DFT results

Calculations on Cu1 Ga3 Ta2 (space group P6<sub>3</sub>/mmc) with r²SCAN yield an electric field gradient V<sub>zz</sub> at Ta of -11.4 ×10²¹ V/m², a η<sub>Q</sub>(Ta) of 0.00, a magnitude of C<sub>Q</sub>(Ta) of 871 MHz, a max. NQR freq. (Ta) of 187 MHz, an electric field gradient V<sub>zz</sub> at Cu of 2.65 ×10²¹ V/m² and a η<sub>Q</sub>(Cu) of 0.00. With r²SCAN, we obtain for Co1 Hf3 Te2 Ti3 (space group P-62m) an electric field gradient V<sub>zz</sub> at Te of -9.42 ×10²¹ V/m² and a η<sub>Q</sub>(Te) of 0.00.